- amorphous Ta2O5 with a surface OH density of 4.7 nm⁻², etch step *Ta + *OH + HF(g) + H2O(g) → *Ta-F + H2O(g) + H2O(g) (HF turning OH into H2O, with H2O as the proton's relay), at a site with one Ta that starts bonded to O at 1.88, O at 1.89, O at 1.90, O at 1.91 and O at 2.05 Å, 1.27 nm² cell: r2SCAN+rVV10 (remark: one patch of a glass that a learned potential made; the saddle may be that of another motion; the surface is metastable, as it has a lower form; charges from the smooth valence density) Bader charge of the reacting Ta atom at the transition state 2.98 e, Bader charge of the reacting F atom at the transition state -0.77 e